DFT results

When the (010) surface plane of Sn2Ni (Pnma, orthorhombic) (slab thickness = 4.0 Å) is calculated with DFT-r2SCAN (remark: doubtful), the DOS within ~0.2 eV of EF is 0.742 states/eV per atom.
When Fe substituting for Ir in Ir2Rh7 (P-31m) (1 in 6) is calculated with HSEsol, the DOS within ~0.4 eV of EF is 0.869 states/eV per atom, the electron spin polarization in an energy window around EF is 5.73 %, the cell spin magnetic moment is 3.649 μB and the maximum site-projected spin moment is 3.730 μB.
We ran DFT-PBEsol on the (010) surface plane of CrU2N3 (Immm, orthorhombic) (slab thickness = 5.5 Å) (remark: doubtful) and found that its DOS within ~0.2 eV of EF is 1.165 states/eV per atom, its electron spin polarization in an energy window around EF is 60.80 % and its maximum site-projected spin moment is 2.412 μB.
We ran DFT-HSE06 on the Se_Zn defect in ZnGeO3 (Pnma, orthorhombic) (1-in-8 replacement) and found that its theoretical widest band gap in the vicinity of the Fermi level is 2.065 eV and its theoretical highest occupied to lowest unoccupied eigenvalue gap is 1.459 eV.